Gd2Ni2Cl (space group P63/mmc) (temperature: 300) was studied in Boltzmann equation in r²SCAN+rVV10, where its mean width of the phonons, as a share of their frequency, in r2SCAN with dispersion forces at 300 K equals 3.9 % and its share of the lattice thermal conductivity that is tunnelling between modes in r2SCAN with dispersion forces at 300 K equals 5.89 %.

Within Boltzmann equation in r²SCAN+rVV10, InCdAgPo$_{3}$ (space group Cm, no. 8) is found to have a mean width of the phonons, as a share of their frequency, in r2SCAN with dispersion forces at 300 K of 9.8 %.

BiN$_{9}$ (space group P$\bar{1}$, no. 2) was studied in Boltzmann equation in r²SCAN+D4, where its mean width of the phonons, as a share of their frequency, in r2SCAN with dispersion forces at 300 K equals 21.4 %.

Within Boltzmann equation in r²SCAN+rVV10, As2Te2Se (space group R-3m) is found to have a mean width of the phonons, as a share of their frequency, in r2SCAN with dispersion forces at 300 K of 11.7 %.